crystal, space group, case, functional, calculated band gap [eV], experiment
ordered YTe1.25Se0.75, Fmm2, -, HSE06, 0.00, -
Rb2GeF4Br2, I4/mmm, "under biaxial strain of +2.25% in the (100) plane, other dimensions fixed", HSE06, 5.30, -
Rb2Na2ThO4, C2/m, -, r2SCAN, 2.42, -
LiInTe2, P-3m1, -, HSE06, 0.77, "LiInTe2 (chalcopyrite, I-42d): band gap = 1.46 eV"